DFT results

| Formula | Symmetry | System | Method | Average electron effective mass [mₑ] |
|---|---|---|---|---|
| C7H3F2N | P21/m | at a pressure of 6 GPa | optB88-vdW | 3.89 |
| LiGeP | P63mc | - | r2SCAN | 0.32 |